Sr2Pd3CuSi2 in P3m1 by r2SCAN => width of hyperbolic range 0.83 eV, mean interband ε2 from 800 to 2500 nm 9.0
Sc8SnS4 in I4/m by r2SCAN => width of hyperbolic range 0.00 eV, mean interband ε2 from 800 to 2500 nm 36
Ca3YS4 in Pmmm by r2SCAN => width of hyperbolic range 0.00 eV, mean interband ε2 from 800 to 2500 nm 2.5
Ca2Rh5B4 in Fmmm by r2SCAN => width of hyperbolic range 0.00 eV, mean interband ε2 from 800 to 2500 nm 22
Y2Rh2In in C2/c by r2SCAN => width of hyperbolic range 0.00 eV, mean interband ε2 from 800 to 2500 nm 37
Ba4Mg in I4/mmm by r2SCAN => width of hyperbolic range 0.00 eV, mean interband ε2 from 800 to 2500 nm 27
ScPd2Ga2Sn in P-3m1 by r2SCAN => width of hyperbolic range 0.00 eV, mean interband ε2 from 800 to 2500 nm 38
Nb12RhAu3 in Pmmm by r2SCAN => width of hyperbolic range 0.00 eV, mean interband ε2 from 800 to 2500 nm 72
NbW2Mo3 in Imma by r2SCAN => width of hyperbolic range 0.00 eV, mean interband ε2 from 800 to 2500 nm 29
BaPd2In in Pmmn by r2SCAN => width of hyperbolic range 0.54 eV, mean interband ε2 from 800 to 2500 nm 27
CaCu2In3 in Cmcm by r2SCAN => width of hyperbolic range 0.00 eV, mean interband ε2 from 800 to 2500 nm 39
Li3Au3In2 in R3m by r2SCAN => width of hyperbolic range 0.00 eV, mean interband ε2 from 800 to 2500 nm 44
La2Rh3GeSi4 in P-4m2 by r2SCAN => width of hyperbolic range 0.00 eV, mean interband ε2 from 800 to 2500 nm 35
Ni5AlB2 in Immm by r2SCAN => width of hyperbolic range 0.00 eV, mean interband ε2 from 800 to 2500 nm 43
IrCu5Zn6 in Cmmm by r2SCAN => width of hyperbolic range 0.00 eV, mean interband ε2 from 800 to 2500 nm 57
Y3Ru2Ga4 in C2/m by r2SCAN => width of hyperbolic range 0.00 eV, mean interband ε2 from 800 to 2500 nm 37
LaMgSnBi in Pmmm by r2SCAN+rVV10 => width of hyperbolic range 0.00 eV, mean interband ε2 from 800 to 2500 nm 27
Cu2Si in Cmmm by r2SCAN => width of hyperbolic range 0.00 eV, mean interband ε2 from 800 to 2500 nm 41
Ba8Ag2Au3 in Cmmm by r2SCAN => width of hyperbolic range 0.00 eV, mean interband ε2 from 800 to 2500 nm 28
Cu6AlGe in Pmm2 by r2SCAN => width of hyperbolic range 0.00 eV, mean interband ε2 from 800 to 2500 nm 31
SrNiPtAl5 in Imm2 by r2SCAN => width of hyperbolic range 0.00 eV, mean interband ε2 from 800 to 2500 nm 34
VW6Mo in Cmmm by r2SCAN => width of hyperbolic range 0.00 eV, mean interband ε2 from 800 to 2500 nm 29
LaMgAg2 in Amm2 by r2SCAN => width of hyperbolic range 0.00 eV, mean interband ε2 from 800 to 2500 nm 38
La3MgAl2 in P-3m1 by r2SCAN => width of hyperbolic range 0.00 eV, mean interband ε2 from 800 to 2500 nm 33
CoTh2Br2 in C2/m by r2SCAN+rVV10 => width of hyperbolic range 0.14 eV, mean interband ε2 from 800 to 2500 nm 9.1
Mg2Ti in P-3m1 by r2SCAN => width of hyperbolic range 0.08 eV, mean interband ε2 from 800 to 2500 nm 59
Sc3Pd2Au2 in C2/m by r2SCAN => width of hyperbolic range 0.00 eV, mean interband ε2 from 800 to 2500 nm 37
CaAg6Ga4 in P-6m2 by r2SCAN => width of hyperbolic range 0.00 eV, mean interband ε2 from 800 to 2500 nm 50
LaNiCu11 in C2/m by r2SCAN => width of hyperbolic range 0.00 eV, mean interband ε2 from 800 to 2500 nm 53
Ca5MgGa6 in Immm by r2SCAN => width of hyperbolic range 0.00 eV, mean interband ε2 from 800 to 2500 nm 45
Zr4N3S in P63/mmc by r2SCAN => width of hyperbolic range 0.00 eV, mean interband ε2 from 800 to 2500 nm 40
V3C2As in P63/mmc by r2SCAN => width of hyperbolic range 0.00 eV, mean interband ε2 from 800 to 2500 nm 45